{"compound": "N_O in orthorhombic Hf0.5Zr0.5O2 between TiN(111) electrodes with 5.6 extra O per nm²", "system": "6.3×10¹³ defects/cm² in orthorhombic Hf0.5Zr0.5O2, on sites bonded to 2 Hf and 1 Zr, 4.0 Å from the electrode's outermost atomic layer at interface 1", "method": "LAK", "remark": "one site in one model; the oxide holds a little charge at the Fermi level; only its sign was checked against measurements", "ΔΦB,n (> 0 when the effective work function increases) [eV]": 0.20}